{"formula": "the aqueous cleavage of the Ge-Ge bond of GeH3-GeH3 (a cluster model of germanium) by F⁻", "case": "3 further explicit waters, etchant at 1 mol/L, direct path with no adduct", "xc": "DLPNO-CCSD(T)/CBS//B3LYP-D4 plus ωB97M-V/SMD solvation", "remark": "this method missed its lab check", "free energy of the pre-reaction complex with respect to the isolated reactants at 25 °C [kJ mol⁻¹]": 33.4, "Gibbs energy of the first intermediate relative to the separated reactants (with the bond broken and a new group on the center, 25 °C) [kJ/mol]": 140.7, "ΔG of the second intermediate vs. separated reactants (bond broken, new group bound to the center, 25 °C) [kJ mol⁻¹]": 143.1, "ΔG(separated reactants → H-transfer TS3) at 25 °C [kJ mol⁻¹]": 167.1, "ΔG(separated reactants → product complex) at 25 °C [kJ mol⁻¹]": 67.7}